Calculated properties

## low-density amorphous InGaZnO₄ (5.53 g/cm³), In atom (neighbours O at 2.10, 2.11, 2.12, 2.12 and 2.30 Å; nearest metal Zn at 2.93 Å), pristine structure from quench run 7
HSE06 ΔSCF on r2SCAN geometries results
remark: not checked against measurements; a learned potential made the glass
EB(In 3d) − ⟨EB(In 3d, defect-free film)⟩: 0.33 eV